Relaxed structures from a DFT study of Cr on Ge's site in GeSi3 (P-4m2)

They can include metastable forms and reference structures, such as a clean host or a free molecule. Learned potentials proposed many of the starting structures, and made any amorphous part.

A periodic cell (CrGe11Si36, charge +2), relaxed in DD-RSH-CAM:
48
Lattice="-3.8855 -7.7711 -5.4926 3.8855 -7.7711 5.4926 -7.7711 3.8855 5.4926" pbc="T T T"
Si -5.828 -5.836 -2.758
Si -1.946 -11.662 -1.381
Si -5.804 -7.784 -1.415
Si -1.946 -7.784 -1.402
Si -5.868 -3.886 -1.4
Si -1.957 -3.888 -1.406
Ge -3.884 -11.641 0.01
Ge -3.879 -7.782 -0.001
Ge -7.84 -3.901 -0.025
Ge -3.905 -3.894 -0.032
Cr -0.189 0.044 0.13
Si -3.892 -9.717 1.435
Si 0.004 -9.7 1.423
Si -7.757 -5.839 1.4
Si -3.863 -5.829 1.402
Si 0.017 -5.835 1.41
Si 0.024 -2.063 1.427
Si -7.761 -1.95 1.388
Si -3.87 -1.954 1.389
Si 0.028 -13.45 1.468
Si -1.935 -9.717 2.745
Si -9.692 -5.841 2.731
Si -5.809 -5.837 2.718
Si -1.921 -5.819 2.731
Si -9.675 -1.961 2.741
Si -5.812 -1.957 2.703
Si -1.932 -1.96 2.722
Si -5.832 -9.739 2.777
Si 1.892 -7.76 4
Si -5.791 -7.775 4.066
Si -1.936 -7.774 4.08
Si -5.81 -3.892 4.069
Si -1.933 -3.901 4.1
Si -5.803 -0.015 4.057
Si -6.016 -11.655 4.2
Ge -7.743 -7.742 5.435
Ge -7.756 -0.029 5.411
Ge -3.868 -7.77 5.485
Ge 0.015 -7.748 5.496
Ge -7.75 -3.882 5.458
Ge -3.881 -3.88 5.48
Ge -3.867 -0.008 5.463
Si -3.86 -5.833 6.891
Si -0.016 -5.812 6.926
Si -3.853 -1.944 6.895
Si -5.798 -5.85 8.207
Si -5.798 -1.879 8.195
Si -1.958 -5.791 8.265

A periodic cell (CrGe11Si36, charge +2, net moment 4 μB), relaxed in DD-RSH-CAM:
48
Lattice="-3.8855 -7.7711 -5.4926 3.8855 -7.7711 5.4926 -7.7711 3.8855 5.4926" pbc="T T T"
Cr -3.98 -7.748 -5.379
Si -5.863 -5.841 -2.728
Si -1.959 -11.662 -1.381
Si -5.812 -7.781 -1.392
Si -1.945 -7.773 -1.401
Si -5.845 -3.875 -1.399
Si -1.96 -3.885 -1.399
Ge -7.759 -7.777 -0.002
Ge -3.873 -7.767 0.006
Ge -7.815 -3.892 0.002
Ge -3.899 -3.897 -0.007
Si -3.877 -9.707 1.405
Si 0.008 -9.689 1.421
Si -7.764 -5.84 1.394
Si -3.877 -5.829 1.401
Si 0.013 -5.823 1.415
Si -3.888 -1.958 1.386
Si -7.758 -1.934 1.385
Si -0.005 -13.391 1.54
Si -0.004 -2.124 1.51
Si -5.827 -9.717 2.732
Si -1.936 -9.724 2.74
Si -5.821 -5.836 2.732
Si -1.931 -5.821 2.736
Si -9.677 -1.953 2.747
Si -5.823 -1.945 2.724
Si -9.69 -5.829 2.754
Si -1.973 -1.946 2.755
Si 1.836 -7.773 3.974
Si -5.858 -11.655 4.068
Si -5.791 -7.775 4.063
Si -1.943 -7.771 4.066
Si -5.815 -3.888 4.057
Si -1.948 -3.902 4.096
Si -5.785 -0.006 4.052
Ge -7.75 -7.761 5.433
Ge -7.746 0.005 5.405
Ge -3.868 -7.774 5.481
Ge 0.007 -7.779 5.493
Ge -7.748 -3.874 5.462
Ge -3.894 -3.892 5.483
Ge -0.016 -3.877 5.5
Si -3.866 -5.834 6.876
Si -0.007 -5.818 6.893
Si -3.867 -1.954 6.877
Si -5.792 -5.876 8.203
Si -1.949 -5.827 8.227
Si -5.797 -1.899 8.208

A periodic cell (CrGe11Si36, charge -2, net moment 4 μB), relaxed in DD-RSH-CAM:
48
Lattice="-3.8855 -7.7711 -5.4926 3.8855 -7.7711 5.4926 -7.7711 3.8855 5.4926" pbc="T T T"
Si -1.935 -9.746 -2.701
Si -5.835 -5.791 -2.704
Si -1.941 -5.772 -2.695
Si -1.93 -11.703 -1.41
Si -5.831 -7.764 -1.406
Si -1.914 -7.759 -1.424
Si -5.824 -3.859 -1.365
Si -1.898 -3.831 -1.388
Ge -0.021 -11.774 0.031
Ge -7.771 -7.772 0.008
Ge -3.861 -7.752 -0.023
Ge -0.003 -7.773 0.009
Ge -7.775 -3.868 -0.006
Ge -3.853 -3.869 0.005
Si -0.009 -9.77 1.353
Si -3.87 -9.698 1.369
Si -7.787 -5.818 1.405
Si -3.886 -5.823 1.402
Si -0.017 -5.782 1.352
Si -7.796 -1.937 1.414
Si -3.867 -1.928 1.405
Si 0.001 -13.679 1.515
Si 0.024 -1.856 1.485
Si -5.793 -9.73 2.712
Si -1.936 -9.719 2.737
Si 1.903 -9.717 2.701
Si -5.841 -5.843 2.749
Si -1.941 -5.827 2.742
Si 1.892 -5.839 2.705
Si -5.829 -1.931 2.738
Si -1.929 -1.961 2.777
Si -5.775 -11.67 4.019
Si 1.896 -7.782 3.993
Si -5.866 -7.803 4.078
Si -1.969 -7.778 4.079
Si -5.835 -3.886 4.076
Si -1.968 -3.901 4.107
Si -5.825 0.02 4.072
Ge 0.005 -7.797 5.426
Ge -3.917 -7.778 5.48
Ge -3.906 -3.904 5.515
Ge 0.006 -3.9 5.488
Ge -7.748 0.107 5.523
Si -3.888 -5.854 6.906
Si 0.032 -5.872 6.858
Si -3.894 -1.946 6.906
Si -1.891 -5.826 8.193
Cr -3.896 -3.867 10.926

A periodic cell (CrGe11Si36, charge -4), relaxed in DD-RSH-CAM:
48
Lattice="-3.8855 -7.7711 -5.4926 3.8855 -7.7711 5.4926 -7.7711 3.8855 5.4926" pbc="T T T"
Si -1.943 -9.746 -2.699
Si -5.821 -5.795 -2.703
Si -1.951 -5.764 -2.697
Si -1.917 -11.707 -1.416
Si -5.827 -7.758 -1.425
Si -1.926 -7.757 -1.439
Si -5.858 -3.859 -1.373
Si -1.915 -3.826 -1.391
Ge 0.005 -11.754 0.025
Ge -7.762 -7.761 0.005
Ge -3.867 -7.751 -0.017
Ge -0.01 -7.773 0.001
Ge -7.823 -3.87 0.006
Ge -3.877 -3.859 0.015
Ge 0.018 -3.792 0.033
Si -0.004 -9.758 1.353
Si -3.879 -9.702 1.359
Si -7.786 -5.819 1.406
Si -3.877 -5.822 1.39
Si -0.011 -5.797 1.35
Si -7.804 -1.939 1.41
Si -3.873 -1.919 1.405
Si 0.008 -13.677 1.471
Si 0.013 -1.853 1.456
Si -5.81 -9.75 2.717
Si -1.941 -9.722 2.747
Si 1.921 -9.703 2.714
Si 1.906 -5.852 2.717
Si -5.837 -1.923 2.749
Si -5.829 -5.849 2.751
Si -1.936 -5.834 2.755
Si -1.929 -1.959 2.784
Si 1.992 -7.778 4.028
Si -5.88 -11.668 4.061
Si -5.841 -7.814 4.053
Si -1.935 -7.787 4.073
Si -5.839 -3.885 4.056
Si -1.974 -3.91 4.089
Si -5.823 0.027 4.064
Ge 0.049 -7.785 5.446
Ge -3.891 -7.782 5.48
Cr 3.863 -7.765 5.501
Ge -3.909 -3.913 5.508
Ge 0.005 -3.909 5.486
Si -3.881 -5.853 6.89
Si 0.032 -5.866 6.866
Si -3.9 -1.945 6.877
Si -1.897 -5.813 8.213

A periodic cell (CrGe11Si36, charge +1, net moment 5 μB), relaxed in DD-RSH-CAM:
48
Lattice="-3.8855 -7.7711 -5.4926 3.8855 -7.7711 5.4926 -7.7711 3.8855 5.4926" pbc="T T T"
Si -1.964 -9.725 -2.71
Si -5.909 -5.829 -2.688
Si -1.948 -5.813 -2.704
Si -1.949 -11.698 -1.4
Si -5.861 -7.786 -1.38
Si -1.934 -7.771 -1.396
Si -5.878 -3.874 -1.371
Si -1.97 -3.861 -1.37
Ge -3.888 -7.758 -0.026
Ge -7.842 -3.894 0.048
Ge -3.917 -3.896 0.028
Cr -11.309 -3.814 -0.032
Ge -0.013 -3.822 -0.002
Si 0.004 -9.753 1.418
Si -3.868 -9.71 1.354
Si -7.818 -5.864 1.415
Si -3.909 -5.851 1.412
Si -0.001 -5.822 1.415
Si -7.817 -1.92 1.401
Si -3.913 -1.942 1.405
Si -0.048 -1.935 1.508
Si -0.064 -13.567 1.58
Si -5.837 -9.669 2.641
Si -1.955 -9.737 2.735
Si -5.863 -5.852 2.742
Si 1.935 -5.856 2.749
Si -1.951 -5.833 2.735
Si -5.867 -1.954 2.732
Si -1.997 -1.957 2.778
Si -5.562 -11.699 3.742
Si -5.826 -7.803 4.075
Si -1.888 -7.789 4.061
Si 2.105 -7.802 4.092
Si -5.846 -3.903 4.065
Si -1.962 -3.914 4.096
Si -5.854 -0.014 4.077
Ge -3.856 -7.798 5.44
Ge 0.104 -7.82 5.429
Ge -7.774 -7.855 5.482
Ge -7.767 -3.897 5.493
Ge -3.91 -3.914 5.476
Ge -0.011 -3.903 5.48
Ge -3.923 -0.016 5.492
Si -3.922 -5.871 6.848
Si 0.024 -5.88 6.828
Si -3.93 -1.968 6.865
Si -1.942 -5.936 8.11
Si -5.821 -5.848 8.228

A periodic cell (CrGe11Si36, charge +2, net moment 2 μB), relaxed in DD-RSH-CAM:
48
Lattice="-3.8855 -7.7711 -5.4926 3.8855 -7.7711 5.4926 -7.7711 3.8855 5.4926" pbc="T T T"
Cr -3.874 -7.738 -5.417
Si -5.865 -5.823 -2.729
Si -1.957 -11.674 -1.402
Si -5.824 -7.772 -1.393
Si -1.93 -7.77 -1.408
Si -5.841 -3.877 -1.382
Si -1.945 -3.873 -1.394
Ge -3.866 -7.767 -0.028
Ge -7.794 -3.879 -0.007
Ge -3.883 -3.887 -0.015
Si -3.873 -9.701 1.405
Si 0 -9.726 1.407
Si -7.775 -5.833 1.406
Si -3.879 -5.828 1.414
Si 0.001 -5.822 1.403
Si -7.771 -1.93 1.404
Si -3.885 -1.945 1.403
Si -0.008 -13.457 1.526
Si -0.01 -2.044 1.489
Si -5.82 -9.709 2.712
Si -1.937 -9.72 2.737
Si -9.7 -5.838 2.749
Si -5.827 -5.832 2.724
Si -1.936 -5.827 2.734
Si -5.826 -1.942 2.721
Si -1.969 -1.951 2.758
Si -9.688 -1.933 2.751
Si -5.801 -11.655 4.03
Si 1.936 -7.786 4.048
Si -5.818 -7.775 4.072
Si -1.937 -7.775 4.084
Si -5.833 -3.885 4.078
Si -1.96 -3.896 4.106
Si -5.816 -0.002 4.069
Ge -7.77 -7.778 5.439
Ge -7.761 0.009 5.443
Ge -3.881 -7.768 5.461
Ge 0.019 -7.778 5.464
Ge -7.763 -3.888 5.48
Ge -3.904 -3.9 5.48
Ge -0.007 -3.883 5.478
Ge -3.887 -0.011 5.474
Si -3.891 -5.845 6.902
Si -0.003 -5.837 6.888
Si -3.892 -1.947 6.903
Si -5.829 -5.848 8.212
Si -1.94 -5.834 8.21
Si -5.834 -1.945 8.217

A periodic cell (CrGe11Si36, charge +2, net moment 4 μB), relaxed in DD-RSH-CAM:
48
Lattice="-3.8855 -7.7711 -5.4926 3.8855 -7.7711 5.4926 -7.7711 3.8855 5.4926" pbc="T T T"
Cr -3.836 -7.753 -5.399
Si -5.875 -5.846 -2.733
Si -1.963 -11.676 -1.392
Si -5.824 -7.782 -1.393
Si -1.943 -7.776 -1.398
Si -5.827 -3.88 -1.408
Si -1.96 -3.873 -1.408
Ge -3.882 -7.762 0.001
Ge -7.794 -3.897 0.024
Ge -3.889 -3.894 -0.002
Si -3.882 -9.709 1.398
Si -0.002 -9.694 1.429
Si -7.767 -5.852 1.406
Si -3.885 -5.83 1.399
Si -0.003 -5.829 1.422
Si -7.759 -1.93 1.394
Si -3.887 -1.948 1.38
Si -0.01 -13.409 1.535
Si -0.007 -2.114 1.505
Si -5.848 -9.688 2.719
Si -1.952 -9.719 2.745
Si -5.824 -5.826 2.738
Si -1.948 -5.822 2.741
Si -5.82 -1.952 2.722
Si -9.7 -5.829 2.759
Si -9.685 -1.953 2.753
Si -1.978 -1.945 2.754
Si -5.742 -11.658 3.993
Si 1.94 -7.765 4.046
Si -5.811 -7.765 4.071
Si -1.944 -7.77 4.079
Si -5.826 -3.885 4.064
Si -1.954 -3.902 4.094
Si -5.807 -0.016 4.055
Ge -7.767 -7.758 5.444
Ge -7.759 -0.005 5.419
Ge -3.881 -7.776 5.479
Ge 0.018 -7.781 5.47
Ge -7.757 -3.875 5.473
Ge -3.902 -3.885 5.487
Ge -0.021 -3.874 5.496
Ge -3.89 -0.003 5.484
Si -3.894 -5.834 6.871
Si -0.007 -5.825 6.876
Si -3.896 -1.948 6.877
Si -1.966 -5.852 8.205
Si -5.815 -5.844 8.218
Si -5.824 -1.921 8.217

A periodic cell (CrGe11Si36, charge -4, net moment 4 μB), relaxed in DD-RSH-CAM:
48
Lattice="-3.8855 -7.7711 -5.4926 3.8855 -7.7711 5.4926 -7.7711 3.8855 5.4926" pbc="T T T"
Si -1.937 -9.741 -2.69
Si -5.837 -5.794 -2.689
Si -1.927 -5.759 -2.675
Si -1.923 -11.71 -1.429
Si -5.846 -7.764 -1.407
Si -1.933 -7.754 -1.427
Si -5.814 -3.859 -1.371
Si -1.885 -3.823 -1.386
Ge -0.019 -11.803 0.03
Ge -3.864 -11.672 0.004
Ge -7.772 -7.769 0.026
Ge -0.017 -7.768 0.017
Ge -3.876 -7.749 -0.011
Ge -7.761 -3.859 0.012
Ge -3.842 -3.869 0.023
Ge 0.032 -3.743 0.045
Si -0.015 -9.789 1.333
Si -0.019 -5.762 1.343
Si -3.874 -9.685 1.363
Si -7.79 -5.823 1.408
Si -3.89 -5.835 1.41
Si -7.792 -1.917 1.42
Si -3.871 -1.918 1.409
Si 0.01 -13.704 1.542
Si 0.023 -1.798 1.484
Si -5.789 -9.737 2.718
Si -1.937 -9.734 2.738
Si -1.936 -5.826 2.749
Si 1.888 -5.844 2.708
Si -5.845 -5.855 2.765
Si -1.926 -1.956 2.789
Si -5.829 -1.918 2.759
Si -5.759 -11.675 4.01
Si 1.862 -7.804 3.959
Si -5.862 -7.818 4.068
Si -1.982 -7.788 4.056
Si -5.844 -3.884 4.067
Si -1.95 -3.905 4.087
Si -5.817 0.034 4.073
Ge -0.01 -7.802 5.422
Ge -3.918 -7.787 5.478
Ge -3.893 -3.906 5.509
Si 0.033 -5.886 6.846
Si -3.883 -5.863 6.892
Si -3.895 -1.949 6.9
Si -5.87 -5.859 8.178
Si -1.883 -5.829 8.199
Cr -3.913 -3.833 10.894

A periodic cell (CrGe11Si36, charge +1, net moment 3 μB), relaxed in DD-RSH-CAM:
48
Lattice="-3.8855 -7.7711 -5.4926 3.8855 -7.7711 5.4926 -7.7711 3.8855 5.4926" pbc="T T T"
Cr -3.861 -7.772 -5.383
Si -5.865 -5.836 -2.734
Si -1.96 -11.692 -1.41
Si -5.82 -7.784 -1.399
Si -1.939 -7.78 -1.418
Si -5.845 -3.885 -1.389
Si -1.953 -3.88 -1.406
Ge -3.87 -7.777 -0.013
Ge -7.799 -3.894 0
Ge -3.887 -3.897 -0.01
Si -3.878 -9.718 1.386
Si 0.001 -9.735 1.403
Si -7.772 -5.845 1.391
Si -3.88 -5.839 1.391
Si 0.003 -5.842 1.399
Si -3.885 -1.953 1.385
Si -7.768 -1.939 1.39
Si -0.011 -13.455 1.512
Si -0.011 -2.098 1.499
Si -5.825 -9.72 2.71
Si -1.942 -9.735 2.735
Si -5.825 -5.841 2.723
Si -1.939 -5.836 2.732
Si -5.824 -1.955 2.72
Si -9.69 -1.944 2.744
Si -9.698 -5.848 2.75
Si -1.972 -1.964 2.76
Si -5.818 -11.664 4.033
Si -5.808 -7.786 4.054
Si -1.933 -7.787 4.071
Si 1.962 -7.793 4.059
Si -5.827 -3.899 4.06
Si -1.96 -3.917 4.099
Si -5.806 -0.014 4.057
Ge -7.764 -7.783 5.424
Ge -7.76 -0.012 5.424
Ge -3.876 -7.784 5.466
Ge 0.024 -7.789 5.462
Ge -7.763 -3.901 5.467
Ge -3.903 -3.91 5.487
Ge -0.009 -3.895 5.485
Ge -3.884 -0.018 5.487
Si -3.889 -5.856 6.882
Si -0.007 -5.848 6.875
Si -3.89 -1.965 6.881
Si -5.825 -5.854 8.211
Si -1.946 -5.845 8.21
Si -5.828 -1.955 8.216
